In4Sb3P [P-43m, cubic] / WC (remark: doubtful: it includes the strain energy of another functional's geometry) / mixing enthalpy with respect to F-43m InP and F-43m InSb: 32.44 meV per atom